A neutral S antisite on the Se site (SSe) (site 2 of 4) in PtSSe (No. 156) (36-atom cell, from the pure elements) was studied in rev-vdW-DF2, where its E_form equals -0.21 eV.
Within SevenNet-l3i5 (machine-learned potential), a neutral Co antisite on the Ag site (CoAg) (next to 4 Ag, 4 Co and 4 Ir) in CuAg₃Co₃Ir (No. 115) (32-atom cell, from the pure elements) is found to have an E_form of -0.64 eV.
Within DFT (PBEsol), a neutral native O interstitial (Oᵢ) in silver(II) sulfate (No. 2) (36-atom cell, from the pure elements) is found to have an E_form of 1.34 eV.
A neutral Co antisite on the Al site (CoAl) in AlCo₂Mn (No. 123) (32-atom cell, from the pure elements) was studied in DFT (r2SCAN), where its E_form equals 0.86 eV.
Within SevenNet-0 (machine-learned potential), the neutral Mg vacancy (VMg) (site 1 of 3) in Ga₂Mg₃O₆ (No. 160) (33-atom cell, from the pure elements) is found to have an E_form of 8.19 eV.
Within DFT (LDA), a neutral Sn antisite on the Sb site (SnSb) in SnAg₂SbTe₄ (No. 10) (32-atom cell, from the pure elements) (remark: doubtful: it includes the strain energy of another functional's geometry) is found to have an E_form of -0.35 eV.
Within SevenNet-0 (machine-learned potential), the neutral Sc vacancy (VSc) in Sn₂Pt₂NbSc (No. 31) (24-atom cell, from the pure elements) is found to have an E_form of 2.62 eV.
Within r2SCAN+rVV10, a neutral Sr interstitial in SrMnTeO6 (P312) (27-atom cell, from the pure elements) is found to have an E_form of -2.44 eV.
Within MACE-MPA-0 (machine-learned potential), the neutral S vacancy (VS) (next to 2 Cd and 4 Pb) in SnCdPb₆S₈ (No. 10) (32-atom cell, from the pure elements) is found to have an E_form of 1.71 eV.
Within DFT (PBEsol), a neutral Sc-on-Sb antisite in Ba2Sc2Sb2P (I4/mmm) (35-atom cell, from the pure elements) is found to have an E_form of 3.97 eV.
The neutral Ga vacancy (VGa) (site 1 of 3) in Ga₄Pt₃RuY₂ (No. 115) (30-atom cell, from the pure elements) was studied in hybrid DFT (HSE06) (remark: doubtful: it includes the strain energy of another functional's geometry), where its E_form equals 1.66 eV.
A neutral Sr antisite on the Ba site (SrBa) in SrBa (No. 194) (36-atom cell, Ba-rich) was studied in DFT (r2SCAN), where its E_form equals -0.05 eV.